Calculated properties

r²SCAN gives Sr₂Au₃InGe₄ (strontium gold indium germanide) (#115) a ħω_p of 4.29 eV, an rms band velocity at the Fermi level of 7.59 ×10⁵ m/s, a ρ0 × λ of 21.3 ×10⁻¹⁶ Ω m², an ωp,min of 2.88 eV, a maximum Drude plasma frequency of 4.84 eV and a ρλ along the most favorable axis of 17.4 ×10⁻¹⁶ Ω m².
r²SCAN predicts that Ca₃Pd₄Sn₂P₂ (calcium palladium tin phosphide) (#164) has a real part of the relative permittivity at 633 nm of 18 and an ε″(633 nm) of 14.
r²SCAN gives PrAsS (Pnma) a compression modulus of 80 GPa.
r2SCAN shifted to the HSE06 gap gives Cu₂CdSn₃S₈ (copper cadmium tin sulfide) (#166) a long-wavelength refractive index of 2.72, an electronic dielectric constant of 7.38, an index of refraction at 589 nm of 3.22, an optical anisotropy Δn in the long-wavelength limit of 0.297, a birefringence at 589 nm of 0.611 and an energy at which direct absorption first reaches 1 per micrometre of 1.76 eV.
r²SCAN gives NiGaS₂ (nickel gallium sulfide) (#115) a stiffness matrix element C11 of 153 GPa, a stiffness matrix element C12 of 37.6 GPa, a stiffness matrix element C13 of 72.2 GPa, a stiffness matrix element C33 of 137 GPa, a stiffness matrix element C44 of 47.7 GPa and a stiffness matrix element C66 of 20.1 GPa.
r²SCAN predicts that intermetallic Hf₂Ti₃Bi₂ (#12) has a mean atoms-in-molecules (AIM) basin volume for Hf of 21.2 Å3, a mean atoms-in-molecules (AIM) basin volume for Ti of 14.7 Å3 and a mean atoms-in-molecules (AIM) basin volume for Bi of 31.5 Å3.
r²SCAN gives Y₄Pd₂InGe₄ (yttrium palladium indium germanide) (#12) a N(EF) of 0.26 per eV per atom.
r2SCAN + spin-orbit coupling predicts that intermetallic Ni₉Rh₂Cu (#123) has a magnetocrystalline anisotropy constant of -0.54 MJ/m³, a magnetocrystalline anisotropy (MCA) of -0.042 meV per magnetic atom and a spin magnetization of 0.76 T.
r²SCAN gives GePRu₂Sr (#107) a N(EF) of 0.42 per eV per atom.
r²SCAN predicts that CsNiH₃ (cesium nickel hydride) (#194) has a cell volume per atom of 15.5 Å³/atom.
r2SCAN shifted to the HSE06 gap gives Rb₂KPu₃O₁₂ (rubidium potassium plutonium oxide) (#166) a computed E_onset − Eg of 0.42 eV, an energy at which direct absorption first reaches 10 per micrometre of 2.98 eV, a direct contribution to the absorption coefficient at 589 nm of 0.00 per μm and a photovoltaic efficiency limit of a 0.5 μm film from direct optical transitions of 5.9 %.
r²SCAN gives intermetallic Sc₄Mg₅Ag₂ (#10) a nearest-neighbour Mg–Ag distance of 2.84 Å, a nearest-neighbour Sc–Ag distance of 2.90 Å and a nearest-neighbour spacing d(Mg–Mg) of 2.91 Å.